Simulation summary

Crystal	Space group	Case	Method	Remark	Result
BaIrAlO₆(112̄0) surface	P312	7.6 Å thick layer	TM	doubtful: the gap is so narrow that the bands may be crossed or inverted	calculated smallest direct gap 0.120 eV
Mg₂CdZn₂S₅(100) surface	I4̄m2	3.9 Å thick layer	AM05	-	calculated band gap 3.01 eV
rubidium copper trifluoride(100) surface	I4/mcm	11.8 Å thick layer	r2SCAN+SOC	doubtful: it includes the strain energy of another functional's geometry	specific surface energy 0.40 J m⁻²
Sr2Sn2Bi	-	(110) film, about 9 Å thick (on the ordered crystal's own axes), with Cd for the outermost Sn	TM	-	calculated band gap 0.00 eV